DFT results

When a neutral Xe interstitial in Sr4AuZn3 [Pmm2] (32-atom cell, from the pure elements) is calculated with SCAN+rVV10 (remark: doubtful: it includes the strain energy of another functional's geometry), the E_f is 2.79 eV.
When a neutral O vacancy in cubic CdO [Pm-3n] (supercell size: 24 atoms, chemical potential limit: Cd-rich) is calculated with revTPSS, the E_f is 0.73 eV.
When a neutral Mg vacancy (site 2 of 7) in orthorhombic Mg14NiSn [Amm2] (pure-element reservoirs, 32-atom supercell) is calculated with hybrid DFT (HSE06) (remark: doubtful: it includes the strain energy of another functional's geometry), the E_f is 0.76 eV.
We ran TM on a neutral Se vacancy in Ga3Se4 [P-43m] (28-atom cell, Se-rich) (remark: doubtful: it includes the strain energy of another functional's geometry) and found that its E_f is -0.81 eV.
We ran DFT (PBEsol) on a neutral Sc antisite on the Pd site (next to 3 Mg, 6 Pd, 4 Sc and 1 Sn) in rhombohedral MgSc2Pd4Sn [R-3m] (pure-element reservoirs, 32-atom supercell) and found that its E_f is 1.81 eV.
When a neutral Al-on-Sb antisite (site 7 of 7) in Ga7AlAsSb7 [R3m] (48-atom cell, from the pure elements) is calculated with SevenNet-l3i5 (machine-learned potential), the E_f is 0.67 eV.
We ran r2SCAN-L on a neutral La antisite on the Zr site in tetragonal LaZr2Ir2 [I4/mmm] (pure-element reservoirs, 25-atom supercell) (remark: doubtful: it includes the strain energy of another functional's geometry) and found that its E_f is 1.33 eV.
We ran DFT (PBEsol) on a neutral Co vacancy in tetragonal MnCoGa2 [I4/mmm] (pure-element reservoirs, 32-atom supercell) and found that its E_f is 1.13 eV.
When a neutral Au vacancy (site 2 of 3) in Ca2Au4Ga3Sn [P-4m2] (30-atom cell, from the pure elements) is calculated with AM05 (remark: doubtful: it includes the strain energy of another functional's geometry), the E_f is 1.13 eV.
When a neutral Nb antisite on the Rh site in cubic Nb3Rh [Fm-3m] (supercell size: 32 atoms, chemical potential limit: Nb-rich) is calculated with optPBE-vdW (remark: doubtful: it includes the strain energy of another functional's geometry), the E_f is -0.28 eV.
When neutral H at an interstitial site in monoclinic CaLaN4 [C2] (pure-element reservoirs, 24-atom supercell) is calculated with PET-OMat-S (machine-learned potential), the E_f is 0.45 eV.
When a neutral Ca-on-Ba antisite in Ba2CaFeO6 [Fm-3m] (30-atom cell, from the pure elements) is calculated with DFT (r2SCAN), the E_f is 0.81 eV.
We ran DFT (PBEsol) on a neutral C interstitial in SrCd2Ge2 [I4/mmm] (25-atom cell, from the pure elements) and found that its E_f is 2.88 eV.
We ran hybrid DFT (HSE06) on a neutral Ge vacancy in SnGeSi10 [P3m1] (48-atom cell, from the pure elements) (remark: doubtful: it includes the strain energy of another functional's geometry) and found that its E_f is 3.92 eV.
We ran r2SCAN+SOC on a neutral Mo antisite on the Nb site in monoclinic Nb2V5Mo5 [C2/m] (pure-element reservoirs, 36-atom supercell) (remark: doubtful: it includes the strain energy of another functional's geometry) and found that its E_f is -0.24 eV.
We ran DFT (LDA) on neutral Cu at an interstitial site in orthorhombic Ge5Si9C2 [Pmm2] (pure-element reservoirs, 32-atom supercell) (remark: doubtful: it includes the strain energy of another functional's geometry) and found that its E_f is 1.37 eV.
When neutral N at an interstitial site in tetragonal YAg2Si2 [I4/mmm] (pure-element reservoirs, 25-atom supercell) is calculated with DFT (r2SCAN), the E_f is 0.59 eV.
We ran SevenNet-l3i5+D3(BJ) (machine-learned potential) on a neutral Na vacancy in cubic Na3NbSe4 [I-43m] (pure-element reservoirs, 32-atom supercell) and found that its E_f is 2.10 eV.
We ran DFT (PBEsol) on a neutral La vacancy in tetragonal CaLa6Te8 [I4/mmm] (pure-element reservoirs, 30-atom supercell) and found that its E_f is 2.64 eV.
We ran DFT (r2SCAN) on a neutral Al vacancy (site 6 of 7) in rhombohedral Al7P6As [R3m] (pure-element reservoirs, 56-atom supercell) and found that its E_f is 5.31 eV.
We ran hybrid DFT (HSE06) on a neutral Sb vacancy (site 4 of 6) in trigonal InAl5Sb6 [P3m1] (pure-element reservoirs, 48-atom supercell) (remark: doubtful: it includes the strain energy of another functional's geometry) and found that its E_f is 3.93 eV.
We ran DFT (r2SCAN) on a neutral vanadium vacancy (site 1 of 3) in monoclinic MoV3Se8 [Pm] (pure-element reservoirs, 24-atom supercell) (remark: doubtful: it includes the strain energy of another functional's geometry) and found that its E_f is 4.26 eV.
We ran hybrid DFT (HSE06) on a neutral O vacancy (site 5 of 6) in triclinic LiZnBO3 [P-1] (pure-element reservoirs, 48-atom supercell) (remark: doubtful: it includes the strain energy of another functional's geometry) and found that its E_f is 5.55 eV.
When a neutral Hf vacancy in tetragonal HfTaV2Ge2 [P4mm] (pure-element reservoirs, 24-atom supercell) is calculated with DFT (PBEsol), the E_f is 3.62 eV.
When a neutral Se vacancy in SrCaSSe [R3m] (28-atom cell, from the pure elements) is calculated with r2SCAN+D3(BJ)-ATM, the E_f is 5.28 eV.
We ran DFT (r2SCAN) on a neutral Zn vacancy in cubic MgZn3Se4 [P-43m] (pure-element reservoirs, 32-atom supercell) and found that its E_f is 3.99 eV.
We ran DFT (LDA) on a neutral Sb vacancy (site 1 of 2) in triclinic BiSb2GaTe6 [P1] (pure-element reservoirs, 30-atom supercell) (remark: doubtful: it includes the strain energy of another functional's geometry) and found that its E_f is 1.43 eV.
When a neutral O vacancy (3-fold site) in monoclinic Ca2FeIrO6 [C2/m] (pure-element reservoirs, 40-atom supercell) is calculated with DFT (LDA) (remark: not the ground state; doubtful: it includes the strain energy of another functional's geometry), the E_f is 3.50 eV.
When a neutral Sc vacancy (site 2 of 3) in orthorhombic Sc5Rh6Ga [Immm] (pure-element reservoirs, 24-atom supercell) is calculated with hybrid DFT (HSE06) (remark: doubtful: it includes the strain energy of another functional's geometry), the E_f is 3.83 eV.
We ran DFT (r2SCAN) on a neutral Mo antisite on the Co site (site 2 of 2) in hexagonal MoCo6Al [P-6m2] (pure-element reservoirs, 24-atom supercell) (remark: doubtful) and found that its E_f is 0.79 eV.
When a neutral Zr vacancy in cubic HfZrV4 [F-43m] (pure-element reservoirs, 24-atom supercell) is calculated with PET-OMat-S (machine-learned potential), the E_f is 3.34 eV.
When a neutral Ge antisite on the Ir site (site 3 of 3) in tetragonal Sr2Ir4GeSb3 [P-4m2] (pure-element reservoirs, 30-atom supercell) is calculated with DFT (PBEsol), the E_f is 0.85 eV.